Calculated properties

When an O vacancy holding one H (charge 0; as H on metal; the missing O was bonded to 2 In and 1 Ga; nearest metals In at 1.7 Å, In at 2.1 Å, Ga at 2.9 Å, Zn at 3.0 Å and Ga at 3.1 Å) in low-density a-InGaZnO4 model with ρ = 5.53 g·cm⁻³ is calculated with LAK on r2SCAN geometries (remark: not checked against measurements; a learned potential made the glass; it may ionize in a larger cell; this form is never the stable one in HSE06), the standard deviation of the whole ESR pattern from In, Ga and H hyperfine splittings is 465.7 mT, the standard deviation of the whole ESR pattern from In, Ga and H hyperfine splittings (without the nucleus that adds most) is 10.5 mT and the participation ratio of the spin (as a share of a cell of about 170 atoms) is 0.035.
We ran RPBE//rev-vdW-DF2 on the reaction Ni(CH2CHCH2)(Cp)* → Ni(CH2CHCH)(Cp)* + H* on Al/Ni-terminated NiAl(110) precovered with 5.3 CH3 per nm² (surface cell area 0.94 nm²) and found that its energy of the transition state relative to the gas-phase reactant is 2.01 eV and its energy of the transition state less that on the clean surface, both relative to the gas is 0.44 eV.
When the reaction Si-H* + AlCl3 → Si-Cl* + AlHCl2 (ligand's swap with surface hydrogen) on (2×1) dimer reconstruction of silicon (100) bearing one chemisorbed hydrogen atom on each dimer atom (1.18 nm² supercell) is calculated with transition-state theory on rev-vdW-DF2//r2SCAN+rVV10 (remark: not checked against measurements; the products lie above the transition state), the log10 of the rate constant of crossing the barrier in s⁻¹ (from the adsorbed state, 300 °C) is 5.7 and the log10 of the rate constant of crossing the barrier in s⁻¹ (from the adsorbed state, 400 °C) is 6.7.
We ran LAK on r2SCAN geometries on an O atom (bonded to 2 In and 2 Ga; 3.37 Å from the defect) at an O vacancy (charge 0; the missing O was bonded to 2 In and 1 Ga; nearest metals Ga at 1.5 Å, In at 1.9 Å, In at 2.4 Å, In at 3.2 Å and Ga at 3.3 Å) in amorphous InGaO_x (In/Ga = 2/1) (remark: such values missed their lab check; a learned potential made the glass) and found that its quadrupole coupling C_Q of ¹⁷O is 2.09 MHz.
We ran r2SCAN+rVV10 on the reaction N-H* + WF6 → N-WF5* + HF (first ligand exchange) on TiN(111), with a full layer of NH in the places of the next N (0.93 nm² surface cell) and found that its zero-point correction to the activation barrier (from the adsorbed state) is 0.00 eV, its zero-point correction to the transition-state energy (relative to the separated reactants) is -0.03 eV, its zero-point correction to the adsorption energy before reaction is -0.03 eV and its zero-point correction to the reaction energy (from the separated reactants to the separated products) is -0.11 eV.
We ran HSE on La on Hf's site next to W on Hf's site in monoclinic HfO2 (space group P21/c) (charge -1, spin 1, about C1 symmetry, nucleus: Hf with 7 O at 1.98 to 2.35 Å, 3.46 Å from the atom with the most spin) (remark: hardly checked against measurements for such a metal; the isotropic part lacks core polarization) and found that its principal ¹⁷⁷Hf hyperfine value (smallest in size) is 4.44 MHz, its principal ¹⁷⁷Hf hyperfine value (middle in size) is 4.94 MHz and its principal ¹⁷⁷Hf hyperfine value (largest in size) is 5.97 MHz.
When Ru(CO)4* + O* → Ru(CO)3* + CO2* on Ru(0001) (10.1 O/nm² precoverage) (surface cell area 1.59 nm²) is calculated with rev-vdW-DF2 (remark: the barrier may be too high, as the path starts above the reactants' lowest state; the barrier may be too low, as DFT didn't follow the whole path; DFT didn't follow the whole path), the Ru-C distance in the transition state (breaking bond) is 2.02 Å, the C-O distance in the transition state (forming bond) is 1.83 Å, the magnitude of the transition state's imaginary frequency (rigid slab) is 438 cm-1, the net Bader charge on the adsorbate in the transition state is -0.69 e and the zero-point correction to the forward barrier is -0.02 eV.
When the reaction cyclo[CH2CH2CH2CHCH]* → cyclo[CH2CH2CHCHCH]* + H* on Al/Cu-terminated η2-CuAl(001) (axes b < c < a) is calculated with RPBE//rev-vdW-DF2, the activation barrier from the adsorbed reactant is 1.14 eV and the energy of the transition state relative to the gas-phase reactant is 0.77 eV.